the reaction Mo(CH2CHCH2)Cp(CO)2* → Mo(CH2CHCH2)(CO)2* + (Cp)* on Mo(321) precovered with 10.8 H per nm² (in-plane cell area 1.67 nm²) was studied in RPBE//rev-vdW-DF2 (remark: an adsorbate's ring lies on the surface, and has nearly left its metal; the barrier may be too high, as the path starts above the reactants' lowest state; the reactant is unbound in this method, so this means little), where its reaction barrier measured from the adsorbed reactant equals 0.29 eV.

CHCNH₂* → CHCNH* + H* on θ-CuAl₂(101) (Al/Cu-terminated) was studied in optB88-vdW//rev-vdW-DF2 (remark: the same calculation in rev-vdW-DF2 missed its lab check; the surface itself rearranges), where its reaction barrier measured from the adsorbed reactant equals 1.44 eV and its apparent activation barrier, referenced to the gas-phase reactant equals -1.11 eV.

the reaction Ni(acac)2* → Ni(acac)* + acac* on Ni/Si-terminated NiSi(111) precovered with 2.6 N(CH3)2 per nm² (1.54 nm² cell, acac: acetylacetonate) was studied in RPBE//rev-vdW-DF2 (remark: the layer rearranges into a higher form than its reference, and a lower one may exist; an adsorbed state may be short-lived; a lower path may have been missed; DFT didn't follow the whole path; the reactant is unbound in this method, so this means little; the top lies below the separated reactants or products), where its reaction barrier measured from the adsorbed reactant equals -0.16 eV.

the reaction Rh(acac)3* → Rh(acac)2* + acac* on Rh(100) (acac: acetylacetonate) was studied in rev-vdW-DF2 (remark: this method missed its lab check; DFT didn't follow the whole path), where its reaction barrier measured from the adsorbed reactant equals 0.63 eV and its apparent activation barrier, referenced to the gas-phase reactant equals -2.22 eV.

the reaction Ru(tmm)(CO)3* → Ru(CH2C(CH)CH2)(CO)3* + H* on Ru(10-15) precovered with 8.9 NH per nm² (1.69 nm² cell, tmm: trimethylenemethane) was studied in r²SCAN+rVV10//rev-vdW-DF2 (remark: the same calculation in rev-vdW-DF2 missed its lab check on clean surfaces' barriers), where its reaction barrier measured from the adsorbed reactant equals 1.12 eV, its apparent activation barrier, referenced to the gas-phase reactant equals -1.19 eV and its change in apparent activation energy relative to the clean surface, both measured from the gas phase equals 3.50 eV.

*CH₂C(O)CHC(CH₂)O → *CH₂C(O)CHC(CH)O + *H over Ir(100) was studied in r²SCAN+rVV10//rev-vdW-DF2 (remark: the same calculation in rev-vdW-DF2 missed its lab check), where its reaction barrier measured from the adsorbed reactant equals 0.63 eV.

Within RPBE//rev-vdW-DF2, the reaction Hf(cyclo[CCHCHCHCH])Cp(NH)* → Hf(cyclo[CCHCHCHCH])(Cp)* + NH* on Hf/N-terminated HfN(100) is found to have a reaction barrier measured from the adsorbed reactant of 2.19 eV.

Within RPBE//rev-vdW-DF2, the reaction CH3OH* → CH3O* + H* on Al/Ru-terminated RuAl(110) is found to have a reaction barrier measured from the adsorbed reactant of 0.66 eV and an apparent activation barrier, referenced to the gas-phase reactant of 0.50 eV.

Within rev-vdW-DF2, Mo(C₆H₆)₂(ads) → Mo(C₆H₆)(ads) + C₆H₆(ads) on Si-terminated MoSi₂(112) (tetragonal phase) precovered with 4.8×10¹⁴ H atoms/cm² (in-plane cell area 1.65 nm²) (remark: this method missed its lab check on clean surfaces' barriers; the path may rise further; only an estimate, as no saddle converged) is found to have a reaction barrier measured from the adsorbed reactant of 1.95 eV and an apparent activation barrier, referenced to the gas-phase reactant of 0.85 eV.

Within rev-vdW-DF2, SiI₂N(C(CH₃)(NCH₃))(CH₃)* → Me-amd* + SiI₂* on the Co/Si-terminated CoSi₂(110) surface (Me-amd: N,N'-dimethylacetamidinate) (remark: this method missed its lab check) is found to have a reaction barrier measured from the adsorbed reactant of 0.47 eV.

Within r²SCAN+rVV10//rev-vdW-DF2, the reaction cyclo[C(CH₃)CHCCHCH]* → cyclo[C(CH₂)CHCCHCH]* + H* on Al-terminated D023-ZrAl₃(110) (remark: the same calculation in rev-vdW-DF2 missed its lab check) is found to have a reaction barrier measured from the adsorbed reactant of 1.26 eV.

Within r²SCAN+rVV10//rev-vdW-DF2, Cl transfer to the surface (Ta(CH₃)₃Cl₂* → Ta(CH₃)₃Cl* + Cl*) on the Si-terminated TaSi₂(10-12) slab with a preadsorbed Ta layer of 17.7 atoms nm⁻² (in-plane cell area 1.53 nm²) (remark: the same calculation in rev-vdW-DF2 missed its lab check on clean surfaces' barriers; the surface itself rearranges; it may split as it lands; the layer has a lower arrangement that the search missed; the barrier may be far too high, as the path may not begin at the reactant's lowest pose) is found to have a reaction barrier measured from the adsorbed reactant of 0.32 eV.

the reaction CH3N(CH3)NH* → CH3N(CH2)NH* + H* on Pt(111) was studied in rev-vdW-DF2 (remark: this method missed its lab check; the barrier may be too low, as DFT didn't follow the whole path), where its reaction barrier measured from the adsorbed reactant equals 0.94 eV.

the reaction Al(hfac)Cl* → AlCl* + hfac* on Al/Cu-terminated η2-CuAl(001) (axes b < c < a) (hfac: hexafluoroacetylacetonate) was studied in rev-vdW-DF2 (remark: this method missed its lab check; the saddle has no imaginary mode on a rigid slab; the barrier may be too low, as DFT didn't follow the whole path), where its reaction barrier measured from the adsorbed reactant equals 1.72 eV.

Within RPBE//rev-vdW-DF2, Ti(CH₃)Cl* → TiCl* + CH₃* on Si/Ti-terminated Ti₅Si₃(0001) (remark: the program warned about an electronic state) is found to have a reaction barrier measured from the adsorbed reactant of 0.64 eV.